PBE run on ordered AlP0.5As0.5 (space group R3m), -1.2% biaxial strain in the (0001) plane (remark: without LO-TO splitting) finished: highest phonon wavenumber at q = 0 (without LO–TO splitting) = 417 1/cm
PBEsol run on Pd2RuCoGe2 (space group P-6m2) (remark: doubtful) finished: magnetic moment = 0.06 μ_B/atom
PBEsol run on MnFe3 (space group Pmm2), -0.8% biaxial strain in the (010) plane finished: D(E) averaged from about 0.2 eV below to about 0.2 eV above E_F = 1.098 states/eV per atom, average Fermi velocity = 3.121 10⁵ m/s, E_strained − E_unstrained = 2.840 meV atom⁻¹, ⟨σ_∥⟩ (tension positive) = -6.003 GPa
PBEsol run on TaNbN2 (space group P-6m2), -2.4% biaxial strain in the (0001) plane finished: unit-cell edge length a = 2.857 Å, lattice parameter c = 5.782 Å, density = 12.26 g/cm^3, mean distance to the closest neighbouring atom = 2.193 Å, smallest first-neighbour distance of tantalum = 2.192 Å, distance from Ta to its farthest first-shell neighbor = 2.192 Å